DFT results

According to optB88-vdW, PbBa$_{3}$S$_{4}$O$_{12}$ (Pm, No. 6) (remark: doubtful: it includes the strain energy of another functional's geometry) has an energy of mixing from PbSO3 and BaSO3 in the Pnma structure of 3.919 meV/atom.